Simulation summary

PBEsol on rescaled r2SCAN geometries predicts that an unsupported nanowire of diameter 0.61 nm with its axis along [100], made of cubic NiSi2 (space group Fm-3m) (12 atoms per repeat, as Ni4Si8) (remark: partly reconstructed from the ideal cut; run without spin, though it may be magnetic) has a g(E_F), electronic density of states per atom at the Fermi level of 0.616 states/(eV atom).